{"compound": "GaNi2Mg2", "space_group": "C2/c, monoclinic", "method": "DFT-r2SCAN", "second-order elastic constant C11 [GPa]": 171, "second-order elastic constant C12 [GPa]": 59.2, "second-order elastic constant C13 [GPa]": 70.5, "second-order elastic constant C22 [GPa]": 127, "second-order elastic constant C23 [GPa]": 60.9, "second-order elastic constant C33 [GPa]": 136}
{"compound": "CuOF2", "space_group": "C2/m, monoclinic", "method": "r2SCAN+rVV10", "second-order elastic constant C46 [GPa]": 2.5}